SeS₂ (C2) ((010) biaxial strain, ε = -1%) was studied in PBE+D3(BJ), where its longest distance from Se to its first shell of neighbours equals 2.413 Å and its strain normal to the (010) plane equals 1.238 %.